First-principles data

CsRbLa$_2$O$_4$ (space group P$\bar{6}$m2), -1.5% biaxial strain in the (0001) plane by DFT-r2SCAN -> static ε$_r$ 17
NbSn$_3$S$_8$ (space group P$\bar{3}$m1) by r2SCAN+D3(BJ) -> frequency of the lowest Γ-point optical mode (negative values denote imaginary frequencies) -73.65 cm-1
CsSnFBr$_2$ (space group P2$_1$/m), at 6 GPa by r2SCAN+SOC -> mean atomic volume 26 Å³ per atom
VRu$_2$Zn (space group P4/mmm), at 4 GPa by DFT-HSE06 (remark: without LO-TO splitting) -> ω$_{max}$(Γ) 305 cm-1
MgYScPt$_2$ (space group I$\bar{4}$m2), +1.5% biaxial strain in the (001) plane by N12-SX -> D(E) averaged from about 0.2 eV below to about 0.2 eV above E$_F$ 0.553 states/eV per atom
MgHfZn (space group I4mm) by OFR2 -> formation energy -0.1 eV/atom
CdSn$_3$Se$_4$ (space group P4/mmm) by PET-OMat-S (machine-learned potential) -> formation energy -0.4 eV/atom
Bi$_2$OTe$_2$ (space group Cmc2$_1$) by PET-OMat-S (machine-learned potential) -> isotropic shear modulus μ (Hill approximation) 10.60 GPa, aggregate Young's modulus Y (VRH) 27.91 GPa, isotropic Poisson ratio (VRH) 0.317, longitudinal sound speed in the polycrystalline material 2.276 km/s, transverse acoustic velocity v$_T$ in polycrystalline form 1.179 km/s, θ$_D$^el 126.4 K
Co$_2$Sn$_2$Ge (space group P$\bar{3}$m1) by DFT-PBEsol (remark: without LO-TO splitting) -> ω$_{max}$(Γ) 208 cm-1
BeCu$_2$BrCl$_3$ (space group Cm), -1.6% biaxial strain in the (010) plane by DFT-HSE06 -> largest Be–ligand distance in the first coordination shell 2.198 angstrom, strain perpendicular to the (010) plane 1.537 %
HfPdAgCd (space group F$\bar{4}$3m) by DFT-r2SCAN -> formation energy -0.3 eV/atom
Ba2LaNbO6 (space group R-3) by GAM -> calculated VBM–CBM gap 3.3 eV
ZnCN$_2$ (space group R$\bar{3}$m) by DFT-r2SCAN -> effective mass of electrons 0.67 m_0
Li$_2$AlGaI$_8$ (space group C2), +1.5% uniaxial strain along [001] by DFT-HSE06 -> calculated VBM–CBM gap 3.8 eV
MgLaNO (space group P4/mmm) by r2SCAN+rVV10 -> effective mass of electrons 0.25 m_0
Ca$_2$PdPt$_3$ (space group R$\bar{3}$m) by optB88-vdW -> D(E) averaged from about 0.4 eV below to about 0.4 eV above E$_F$ 0.570 states/eV per atom
Fe$_3$Ga (space group Immm) by DFT-HSE06 -> calculated VBM–CBM gap 0.0 eV
MgScRh (space group P$\bar{6}$2m) by optB86b-vdW -> formation energy -0.6 eV/atom
CsVOBr$_2$Cl$_2$ (space group C2) by r2SCAN+D3(BJ)-ATM (remark: doubtful: it includes the strain energy of another functional's geometry) -> enthalpy of mixing ΔH$_{mix}$ from the C2 end members CsVOCl$_4$ and CsVOBr$_4$ 0.367 meV per atom
BeCdSn2Bi4 (space group I-4) by SG4 -> formation energy 0.2 eV/atom
Y$_2$Cu$_2$Zn (space group Immm), on the lattice of Y2Pt2Zn by TPSS -> calculated VBM–CBM gap 0.0 eV
Cs$_3$Au$_2$I (space group Immm) by DFT-HSE06 (remark: without LO-TO splitting) -> ω$_{max}$(Γ) 71 cm-1
Mg4P2O (space group I4/mmm) by TPSS (remark: doubtful) -> hole effective mass m$_h$* harmonically averaged over directions 0.559 m_0
dhcp Pd (space group P63/mmc) by DFT-r2SCAN -> intrinsic resistivity at 300 K 19 micro-ohm cm; vs measured: Pd (Fm-3m): resistivity 11 μΩ cm (bulk value)
CdZn$_2$Se$_2$Te (space group Cmc2$_1$) by SOGGA11-X -> calculated VBM–CBM gap 3.7 eV
Na$_2$HgF$_5$ (space group P4/mmm) by DFT-r2SCAN -> mean atomic volume 18 Å³ per atom
TiNb2Al (space group P42/mmc) by DFT-r2SCAN -> D(E) averaged from about 0.2 eV below to about 0.2 eV above E$_F$ 1.269 states/eV per atom
Al4PAsSb2 (space group R3m) by DFT-r2SCAN (remark: without LO-TO splitting) -> ω$_{max}$(Γ) 424 cm-1
TiCu$_2$ (space group P6/mmm) by DFT-r2SCAN -> elastic stiffness constant C$_{13}$ 83.37 GPa, elastic stiffness constant C$_{33}$ 240.1 GPa, elastic stiffness constant C$_{44}$ 41.27 GPa, isotropic Poisson ratio (VRH) 0.316, longitudinal sound speed in the polycrystalline material 5.580 km/s, transverse acoustic velocity v$_T$ in polycrystalline form 2.896 km/s
Y$_2$NbVO$_8$ (space group I$\bar{4}$) by DFT-PBEsol (remark: doubtful: the cell and its end members may not have kept one structure) -> enthalpy of mixing ΔH$_{mix}$ from the I41/a end members YNbO$_4$ and YVO$_4$ 6.786 meV per atom
CdMg3O4 (space group R-3m) by DFT-r2SCAN -> mean atomic volume 10 Å³ per atom
HfV$_2$C$_2$ (space group R$\bar{3}$m) by DFT-HSE06 (remark: without LO-TO splitting) -> ω$_{max}$(Γ) 653 cm-1